Formula & Space group & System & Theory & Remark & Result \\
\hline
hydroxylated m-ZrO2(001) (7.5 bridging OH/nm²) after adsorption of 3.7 HCl/nm² & - & removal of one surface atom as H2O(g), 1.07 nm² cell & rev-vdW-DF2//r2SCAN+rVV10 & not checked against measurements; an upper bound & energy cost of removal at the easiest site found, with any ligands abstracted from the surface 1.30 eV \\
NbAl3 & I4/mmm & one He atom captured by the Al monovacancy, the lowest of the inequivalent Al sites, He next to 4 Nb and 8 Al & r²SCAN & - & net Bader charge of helium -0.11 e; helium atomic volume V from Bader partitioning 6.0 Å3 \\
A-type La2O3 & - & Ni on the La site (Ni_La), charge 0, spin 3/2, about C3v symmetry, nucleus: La with 7 O at 2.36 to 2.77 Å, 3.93 Å from the atom with the most spin, mean of 6 alike & PBEsol on HSE06 geometries & hardly checked against measurements for such a metal; the isotropic part lacks core polarization & isotropic part of the ¹³⁹La hyperfine tensor 8.25 MHz; lanthanum-139 axial hyperfine parameter b (with A∥ = a + 2b) 1.89 MHz \\
β-Si3N4(0001) with NH2 and NH coverages of 6.0 and 6.0 nm⁻² & - & gain peak (mostly the umbrella of CH3 bonded to Si) in the infrared difference spectrum (after less before, reacting groups only, field normal to the surface, 20 cm-1 line width) of the step N-H* + SiMe3(NMe2) → N-SiMe2(NMe2)* + CH4, 1.5 nm² cell & r2SCAN+rVV10 & not checked against measurements; the product may have lower forms & IR band strength gained per cell, quoted for a single line with the same peak height 91 km/mol \\
GaN (P63mc) with Hg on 1.39% of the Ga sites (6.1×10²⁰ cm⁻³) & - & periodic array of neutral dopants, at the undoped r2SCAN lattice & r²SCAN & not checked against measurements & ⟨Δa/a⟩ expected on full cell relaxation 0.198 %; lattice strain parallel to c on releasing the cell constraint 0.285 %; stress-free strain perpendicular to c 0.155 %; linear lattice strain per unit dopant concentration 3.25 Å3; calculated shift in band-gap energy when only the dopants' lattice strain is included -0.044 eV \\
clean (110) surface of GaAs & - & reaction Be (adatom) + Ga (top layer) → Be (top layer) + Ga (adatom) (incorporation of an adatom), 1.35 nm² cell & ωB97M-V//r2SCAN+rVV10 & not checked against measurements & incorporation energy, with negative values meaning that incorporation is favored -1.09 eV \\
a free-standing (001) film of 6 cation layers cut from polar orthorhombic (Pca21) ZrO2 & - & polar axis c, 1×2 cell, with 2 × (OH⁻ added on the positive face and H⁺ added on the negative face), doped with 2 Dy for Zr and 1 O vacancy per 53 Å² cell, dopants in the outermost cation layer at the polarization's negative face & r2SCAN on r2SCAN+rVV10 geometries & not checked against measurements & ΔE_sol per Dy, C-type Dy2O3 → m-ZrO2 -0.302 eV per Dy \\
V_O defect in amorphous In-Ga-Zn oxide, In/Ga/Zn = 3/2/1 & - & 32 sampled sites that can trap electrons, Fermi level at the conduction band minimum & HSE06 & a learned potential made the glass; not checked against measurements & fraction of sites where charge state 0 has the lowest formation energy 9 % \\
amorphous multicomponent oxide with In, Ga and Zn cations in a mole ratio of 1:4:1 & - & O atom (bonded to 2 Ga and 1 Zn; 3.25 Å from the defect) at an O vacancy (charge +2; the missing O was bonded to 3 Ga; nearest metals Ga at 1.7 Å, Ga at 2.3 Å, Ga at 2.3 Å, Ga at 3.4 Å and Ga at 3.6 Å) & LAK on r2SCAN geometries & such values missed their lab check; a learned potential made the glass & ¹⁷O NMR quadrupolar coupling parameter C_Q -4.67 MHz \\
aqueous cleavage of the Si-N bond of Si(NH2)2F-N(SiH3)2 (a cluster model of silicon nitride) by the HO2⁻ anion with its O-O bond intact & - & 3 further explicit waters, etchant at 1 mol/L, associative path & ωB97M-V/SMD//B3LYP-D4 & this method missed its lab check; probably overstates the barrier, as another protonated group would leave first; ωB97M-V's Si-N barriers are far below those from measured etch rates & Gibbs free energy barrier at 25 °C (largest rise from the reactants or any preceding minimum) 76.4 kJ/mol; log10(k_Eyring/s⁻¹) per bond at 25 °C with 1 mol/L etchant -0.6; log10 of the dilute-limit bimolecular TST rate constant per bond in M⁻¹ s⁻¹ at 25 °C 5.6 \\
H loss from CoH(PF3)4* to give Co(PF3)4* and H* on the Si-terminated (111) facet of CoSi2 already carrying 6.1 Si adatoms per nm² & - & 1.49 nm² cell & optB88-vdW//rev-vdW-DF2 & this method puts whole depositions too far uphill; the surface itself rearranges & ΔE_rxn (species adsorbed separately) -1.00 eV \\
hydroxylated anatase TiO2(001) slab with 4.7 terminally bound OH per nm² of surface & - & C atom (in C11H24N3Zr; bonded to 3 H and N; one of 6 alike) of reacted ZrCp(NMe2)3 (turned into C11H24N3Zr (with H from the slab, on O)), coverage 0.78 per nm² & HSE06 ΔSCF on r2SCAN+rVV10 geometries & its lab check passed, but had no case like this; the real surface's full reconstruction is left out; other products may be lower & BE(C 1s) relative to E_vac of the surface prior to adsorption (single-line experimental calibration) 290.67 eV \\
the second transition state in the aqueous cleavage of the Si-H bond of Si(SiH3)(OH)2-H (a cluster model of silicon) by OH⁻ with N(CH3)4⁺ & - & 3 further explicit waters, etchant at 1 mol/L, its parts already together, associative path; at this point: Si-H breaks and H transfer & B3LYP-D4/C-PCM & - & length of the Si–H bond to the leaving group 2.375 Å; magnitude of the imaginary vibrational frequency 271 cm^-1 \\
the reaction Ir(MeCp)(cod)(g) + 51/10 N2H4(g) → Ir(s) + 51/5 HCN(g) + 7 H2(g) + 19/5 CH4(g) & - & cod: 1,5-cyclooctadiene & RPBE//rev-vdW-DF2 & this method missed its lab check, putting depositions too far uphill & reaction energy without zero-point or thermal corrections 5.53 eV; ΔG_rxn (200 °C, each gas at 1 bar) -7.67 eV; ΔG_rxn (300 °C, each gas at 1 bar) -9.88 eV; ΔG_rxn (400 °C, each gas at 1 bar) -12.11 eV \\
aqueous [Bi(C2H6NO)(C2H8NO)(H2O)4]³⁺ & - & distorted pentagonal bipyramidal, singlet, ligand bound by 1 alcohol O, 1 alcohol OH and 1 amine N, protonated at amine N and coordinated alcohol O; ligand, in any protonation state: ethanolamine & B3LYP-D4/C-PCM with no outer waters & - & largest harmonic wavenumber 3833 cm^-1 \\
surface step HCl_ads → Cl_ads + H_ads on NbSi2(10-12) (Si-terminated) with 13.7 F per nm² preadsorbed & - & 1.53 nm² cell & r2SCAN+rVV10//rev-vdW-DF2 & the same calculation in rev-vdW-DF2 missed its lab check on clean surfaces' barriers; the surface itself rearranges; the layer rearranges into a higher form than its reference, and a lower one may exist; may include a further rebuilding of the surface & energy barrier for the surface reaction from the adsorbed initial state 0.37 eV; reverse activation barrier from the separately adsorbed products 1.61 eV \\